Compound & Symmetry & Theory & Enthalpy of formation [eV/atom] \\
\hline
CdLaMg$_4$ & P4/mmm, tetragonal & DFT-HSE06 & -0.10 \\